Calculated properties

PBEsol predicts that LuPd2Si2 [I4/mmm] has an electronic density of states near the Fermi level (within about 0.4 eV) of 0.489 states/eV per atom. r2SCAN gives In7AsSb6 [R3m] an electronic density of states near the Fermi level (within about 0.4 eV) of 0.060 states/eV per atom. r2SCAN predicts that Ni₃Si₄ [No. 12] has an electronic density of states near the Fermi level (within about 0.4 eV) of 0.305 states/eV per atom. HISS gives Hg on the In site (Hg_In) (site 2 of 3) in Pt₃In₂ [No. 194] (1 in 16) an electronic density of states near the Fermi level (within about 0.4 eV) of 0.188 states/eV per atom. HSE06 predicts that P on the N site (P_N) in Hf₂InN [No. 166] (1 in 7) has an electronic density of states near the Fermi level (within about 0.4 eV) of 0.311 states/eV per atom. HSE06 gives Ti₂NbAl₉ [No. 71] an electronic density of states near the Fermi level (within about 0.4 eV) of 0.288 states/eV per atom. r²SCAN+D3(BJ) gives a neutral S vacancy (site 4 of 4) in Pt2S2SeTe [P3m1] (36-atom cell) an electronic density of states near the Fermi level (within about 0.4 eV) of 0.209 states/eV per atom. OFR2 predicts that SnGe₄Si₉ [No. 160] has an electronic density of states near the Fermi level (within about 0.4 eV) of 0.076 states/eV per atom. HSE06 gives Zn on the Mg site (Zn_Mg) in Ba₂MgPtO₆ [No. 225] (1 in 4) (remark: doubtful: the cells may be in different spin or electronic states, so their differences needn't come from the stated change) an electronic density of states near the Fermi level (within about 0.4 eV) of 0.504 states/eV per atom. r2SCAN predicts that a neutral Cu vacancy defect (Vac_Cu) in PtCuTe₄ [No. 10] (48-atom cell) has an electronic density of states near the Fermi level (within about 0.4 eV) of 0.470 states/eV per atom. SG4 predicts that Zr on the Sr site (Zr_Sr) in Sr₂Ag₃GaAl₄ [No. 115] (25% Zr) has an electronic density of states near the Fermi level (within about 0.4 eV) of 0.435 states/eV per atom. r²SCAN+SOC predicts that CaPdRuGe₂ [No. 119] has an electronic density of states near the Fermi level (within about 0.4 eV) of 0.375 states/eV per atom. optB88-vdW predicts that a neutral Pt vacancy defect (Vac_Pt) in PtGe₂ [No. 2] (36-atom cell) has an electronic density of states near the Fermi level (within about 0.4 eV) of 0.419 states/eV per atom. HSE06 predicts that a neutral Cu vacancy defect (Vac_Cu) (site 4 of 5) in PtCu₅ [No. 8] (36-atom cell) has an electronic density of states near the Fermi level (within about 0.4 eV) of 0.272 states/eV per atom. r²SCAN+SOC gives Zn on the Pt site (Zn_Pt) in RuRh₂Pt [No. 139] (12.5% Zn) an electronic density of states near the Fermi level (within about 0.4 eV) of 1.068 states/eV per atom. HSE03 gives Cl on the F site (Cl_F) in RbF₂ [No. 139] (1 in 16) an electronic density of states near the Fermi level (within about 0.4 eV) of 0.791 states/eV per atom. HSE03 gives Mn on the Ni site (Mn_Ni) (site 4 of 4) in MoNi₉Al₂ [No. 123] (11.1% Mn) an electronic density of states near the Fermi level (within about 0.4 eV) of 0.368 states/eV per atom, a spin polarisation of the electronic states near the Fermi level of -24.74 %, a net spin magnetization integrated over the cell of 2.345 μ_B and a maximum atom-resolved spin moment of 3.533 μ_B. LDA gives Zr3CoGe2 [Pnma] an electronic density of states near the Fermi level (within about 0.4 eV) of 0.742 states/eV per atom. vdW-DF3-opt1 predicts that BaAu₂SnSb [No. 119] has an electronic density of states near the Fermi level (within about 0.4 eV) of 0.408 states/eV per atom. optPBE-vdW predicts that Cd on the Pd site (Cd_Pd) (next to 6 Au and 6 Pd) in Pd₅Au₆ [No. 12] (1 in 15) has an electronic density of states near the Fermi level (within about 0.4 eV) of 0.669 states/eV per atom. PBEsol predicts that a neutral Mn vacancy defect (Vac_Mn) (12-fold site) in LaMn₁₂ [No. 139] (26-atom cell) (remark: doubtful) has an electronic density of states near the Fermi level (within about 0.4 eV) of 1.324 states/eV per atom. WC predicts that Sc₃GeS₂ [No. 164] has an electronic density of states near the Fermi level (within about 0.4 eV) of 0.443 states/eV per atom. HISS predicts that Ga on the B site (Ga_B) (5-fold site) in Sr₃Rh₈B₆ [No. 69] (1 in 12) has an electronic density of states near the Fermi level (within about 0.4 eV) of 0.190 states/eV per atom. r2SCAN predicts that a neutral Sb-on-Zr antisite (Sb_Zr) (8-fold site) in Zr₅Sb₃ [No. 193] (48-atom cell) has an electronic density of states near the Fermi level (within about 0.4 eV) of 0.765 states/eV per atom.